{"formula": "bare α-Al2O3 (0001) substrate", "case": "reacted SiF2 (split into Si (on O) and 2 × F (on Al)), θ = 0.73 nm⁻²", "xc": "r²SCAN on r²SCAN+rVV10 geometries", "remark": "other products may be lower", "vacuum level with the adsorbate relative to that of the adsorbate-free surface [eV]": 1.50}